DFT results

## Al grain-boundary diffusion in fcc Cu along the Σ5 (310)[001] symmetric tilt boundary
r²SCAN results
remark: this method missed its lab check; may depend on the cell's width
Al interstitial(cy) migration barrier along [1-30]: 0.84 eV